According to DFT (r2SCAN), orthorhombic VAl2LiN4 [No. 31] has a V/N of 10.7 A^3/atom.
At the r2SCAN+rVV10, averaged at 300 K level, cubic ScCoTe [No. 216] shows an average effective mass of holes of 0.56 mₑ.
At the DFT (r2SCAN) level, Li3Sc3Ge2As [P-62m] (remark: the magnetic order is undecided) shows a net spin moment of 0.08 μB/atom.
At the DFT (r2SCAN) level, Mg3Cu2Sn3 [Amm2] shows a net spin moment of 0.00 μB/atom.
At the DFT (r2SCAN) level, L12 Cu3Al [Pm-3m] shows a V/N of 12.1 A^3/atom.
At the r2SCAN+rVV10 level, rhombohedral InAsTe3 [No. 160] shows a V/N of 29.7 A^3/atom.
At the r2SCAN+rVV10 level, rhombohedral InYS3 [No. 160] shows a formation energy from the elements of -1.54 eV per atom.
At the r2SCAN+rVV10 level, orthorhombic Tm2PbSe4 [No. 62] shows a formation energy from the elements of -1.75 eV per atom.